Q: What does PBEsol give for V2Co (space group I4/mcm)?
A: The elastic stiffness constant C33 is 402.1 GPa, the elastic stiffness constant C44 is 74.55 GPa, the polarization-averaged intraband plasma energy is 3.224 eV, the Drude ħω_p (ab-plane component) is 3.173 eV, the unscreened plasma frequency along c is 3.325 eV and the orientation-averaged ρλ product is 10.49 10⁻¹⁶ Ω m².